an O vacancy with added H near the interface of SiO2 on Si0.75Ge0.25(001) strained to Si, 0.3 Å into the Si0.75Ge0.25 from interface 1 / r2SCAN (remark: one site in one model; not checked against measurements) / H binding energy, E_F at the valence band top of Si0.75Ge0.25, reference interstitial H 8.3 Å into Si0.75Ge0.25, positive when bound 1.09 eV / H trapping energy relative to the H interstitial 8.3 Å into Si0.75Ge0.25 (positive = bound), E_F at the gap center of Si0.75Ge0.25 1.01 eV / energy gained by moving H from an interstitial site 8.3 Å into Si0.75Ge0.25 to the bound site, E_F at the conduction-band edge of Si0.75Ge0.25 0.83 eV